First-principles data

At the PET-OMat-S (machine-learned potential) level, CaMg6Pr (#187) shows a volume per atom of 27 A^3/atom.